Calculated properties

## H<sub>2</sub>OSe (space group Pca2<sub>1</sub>, no. 29), pressure: 6 GPa
RS-DDH results
calculated E<sub>g</sub>: 3.23 eV

## AlCu<sub>4</sub>Mg<sub>3</sub> (space group I4/mmm, no. 139)
r²SCAN results
mean atomic volume: 14.5 Å³/atom

## AlPtRuW (space group F-43m, no. 216)
HSE06 results
calculated E<sub>g</sub>: 0.00 eV

## AlNZr<sub>3</sub> (space group Cmcm, no. 63), -0.8% isotropic strain within the (010) plane
SevenNet-0 (machine-learned potential) results
mean atomic volume: 17.6 Å³/atom

## Au<sub>4</sub>Ti (space group I4/m, no. 87)
r²SCAN results
ΔH<sub>f</sub>: -0.31 eV per atom

## Al<sub>3</sub>CoNi (space group P3m1, no. 156)
EAM (force field) results
remark: without LO-TO splitting
maximum zone-center phonon frequency (no LO-TO splitting): 326 cm-1

## Mo4TiSe8Te2 (space group P3m1)
PET-MAD-S 1.6 (machine-learned potential) results
remark: doubtful: it includes the strain energy of another functional's geometry
ΔH<sub>f</sub>: -0.58 eV per atom

## FeNbO<sub>6</sub>Ta (space group Cm, no. 8), 120° spiral spin structure
LDA results
highest spin magnetic moment among all atomic sites: 3.482 Bohr magnetons
total energy with respect to the ferromagnetically initialised state: 32.99 meV per Fe atom

## β1-F<sub>6</sub>K<sub>2</sub>Th
HSE06+BSE results
remark: doubtful
binding energy E<sub>b</sub> of the lowest-energy direct exciton: 2.911 eV
energy of the first bright exciton: 6.275 eV
BSE refractive index at 589 nm: 1.556
observed: F6K2Th (phase not stated): refractive index = 1.488 (at 589 nm, middle principal value)

## AuIn<sub>3</sub>Zr<sub>4</sub> (space group P4/mmm, no. 123)
optPBE-vdW results
density of states within about 0.2 eV of the Fermi energy: 0.688 states/eV per atom

## CoNi (space group Pmma), at 20 GPa
PBEsol results
unit cell dimension a: 3.884 Å
unit-cell parameter b: 2.377 Å
cell length c: 4.185 Å
ρ: 10.11 g/cm3
average nearest-neighbor distance: 2.366 Å
shortest Co nearest-neighbour distance: 2.365 Å

## Mo<sub>3</sub>Ta<sub>3</sub>W<sub>2</sub> (space group Pmmm, no. 47), +2% isotropic strain within the (001) plane
revTPSS results
spectral reflectance at 589 nm: 55.04 %
RI at 193 nm: 1.045
extinction coefficient κ (λ = 193 nm): 3.074

## AgFe<sub>8</sub> (space group I4/mmm, no. 139)
MACE-MPA-0 (machine-learned potential) results
ΔH<sub>f</sub>: 0.16 eV per atom

## BaGa<sub>2</sub>Ir (space group P6<sub>3</sub>/mmc, no. 194)
PBEsol results
mean atomic volume: 23.2 Å³/atom

## HfO<sub>10</sub>Ta<sub>2</sub>W (space group P4, no. 75), pressure: 10 GPa
SCAN results
threshold energy for strong absorption (10 per micrometer): 4.041 eV
spectral reflectance at 589 nm: 16.38 %
RI at 589 nm: 2.360
extinction coefficient κ (λ = 589 nm): 0.000
RI at 193 nm: 2.598
extinction coefficient κ (λ = 193 nm): 1.023

## AgO<sub>8</sub>S<sub>2</sub>Sc (space group C2/m, no. 12)
r2SCAN0 results
threshold energy for strong absorption (10 per micrometer): 7.537 eV
spectral reflectance at 589 nm: 5.326 %
RI at 589 nm: 1.600
extinction coefficient κ (λ = 589 nm): 0.000
RI at 193 nm: 1.786
extinction coefficient κ (λ = 193 nm): 0.004